Computed values

When the reaction HfCp(OMe)3 → Hf(C5H5)(OMe)2* + OMe* (HfCp(OMe)3 = (cyclopentadienyl)trimethoxohafnium) on bare cubic-phase TaN(100) with a distortion (surface cell area 1.54 nm²) is calculated with r2SCAN+rVV10 (remark: a structure isn't fully relaxed; the ideal slab's distortion is peculiar to this cell), the partial charge of the reacting Ta atom at the transition state from Bader analysis is 1.93 e, the partial charge of the reacting Hf atom at the transition state from Bader analysis is 2.31 e and the partial charge of the reacting O atom at the transition state from Bader analysis is -1.21 e.